## amorphous InGaZnO4 (cooled at 3 K/ps), O atom (bonded to 2 In and 1 Ga; to 2 In, 1 Ga and 1 Zn without the defect; 2.77 Å from the defect) at an O vacancy (charge +2; the missing O was bonded to 3 In; nearest metals In at 1.9 Å, In at 2.3 Å, In at 2.3 Å, Ga at 3.0 Å and Ga at 3.5 Å)
r2SCAN results
remark: not checked against measurements; a learned potential made the glass; without the cell's charged background, about 0.2 eV higher per unit of positive charge; with the core hole its sign may differ
O 1s binding energy shift in the initial-state approximation, relative to the O mean in the pristine film: -0.03 eV
initial-state O 1s core-level binding energy shift relative to the same atom in the defect-free structure: 0.07 eV